Computed values

We ran rev-vdW-DF2//r2SCAN+rVV10 on the etch step (*O)3SiF + HF(g) + HF(g) → (*O)2SiF2 + *OH + HF(g) (HF breaking the Si-O back bond, with a second HF as the proton's relay) on α-quartz SiO$_2$(10-10) with 7.6 vicinal silanols per 100 Å² (1.31 nm² cell) (remark: not checked against measurements; the reference surface relaxed to a lower form) and found that its energy of co-adsorption of both molecules prior to reaction (exothermic negative) is -1.23 eV, its E(separated products) − E(separated reactants) is 0.19 eV, its reaction energy E$_{rxn}$ (separated reactants to separated products, best of the sites sampled) is -0.30 eV and its reaction energy before product desorption (relative to isolated reactants) is -0.08 eV.